[r²SCAN] 3R-AgNiO2 (space group R-3m), (0001) surface, ending in half a plane of Ag over O: surface formation energy = 1.57 J/m²
[r²SCAN] rhombohedral Zn₅Se₄S (space group R3m), self-localized electron (remark: no self-trapped carrier was found): self-trapping energy = 0.00 eV
[r²SCAN] La5Pb3 (space group P63/mcm), (10-10) surface, ending in LaPb over La and, on the other side, ending in La over La and Pb: average surface energy = 0.79 J/m², half the trace of the mean surface stress tensor (tensile positive) = 0.6 N/m
[r2SCAN+U] Y2AlCrO6 (space group P21/c), (11-3) surface, ending in O over 3 O: calculated Eg,surf = 2.33 eV
[r2SCAN+rVV10] rhombohedral CsGeCl₃, (112̄0) face, top layer Cl, then CsGeCl, from the bulk band edges: valence band maximum below the vacuum level = 5.13 eV
[r2SCAN on a learned potential's paths] CuAu-ordered InGaP₂ (space group P4̄m2), migration of the In vacancy, ion charge: 3, path: the easiest: barrier height for migration = 1.64 eV
[r2SCAN+rVV10] Li2ZrI6 (space group R-3): single-layer electron affinity = 4.46 eV, overall nucleus-to-nucleus thickness of the 2D sheet = 3.35 Å, relaxation strain of the exfoliated layer = 0.0 %, bulk layer spacing d = 6.79 Å, shortest interlayer contact = 4.17 Å
[HSE] 4H-SiC, N–Si defect pair (N_C–Si_C): spin magnetic moment in the +1 charge state = 0 μB, spin magnetic moment in the -1 charge state = 0 μB
[r2SCAN with HSE06 band edges] cubic InAl₃P₄ (space group P4̄3m), Ce dopant on an In site, in the growth regime where the defect forms most readily: formation energy (charge +2, Fermi level at VBM) = 2.27 eV, formation energy (charge +1, Fermi level at VBM) = 2.02 eV, formation energy (charge 0, Fermi level at VBM) = 2.60 eV, formation energy (charge -1, Fermi level at VBM) = 5.36 eV
[r2SCAN+rVV10] TlPaI6 (space group C2/m): enthalpy of formation = -0.96 eV atom⁻¹
[r²SCAN] monoclinic LiCaGaN₂ (space group P2₁/c), (010) face, top layer CaGaN, then LiN: energy separation of unfilled surface states below the conduction-band bottom = 0.63 eV, direction-averaged surface stress (tensile positive) = 0.4 N/m
[r²SCAN] La3Os2O10 (space group C2/m), (001) surface, ending in Os over 2 O, O, O, 2 La, O, O, 2 O, Os and O: E_vac − EF = 6.19 eV
[r²SCAN] tetragonal BaLa₂ZnS₅ (space group I4/mcm): energy above the convex hull = 0.0 meV/atom, cohesive energy of the solid = 5.09 eV atom⁻¹, ρ = 4.85 g/cm³
[DD-RSH-CAM] rhombohedral KNdS₂ (space group R3̄m), H in an interstitial position (remark: 4f levels left out): (+/-) charge transition level above the VBM = 2.63 eV, (+/-) charge transition level below the CBM = 1.23 eV
[r²SCAN] LaMg4Pd (space group Pmma), (100) surface, ending in Mg over LaMgPd: E_vac − EF = 3.40 eV
[HSE] BaMo₀.₅Zr₀.₅O₃ (space group P4/mmm), random-alloy phase: calculated energy gap = 1.30 eV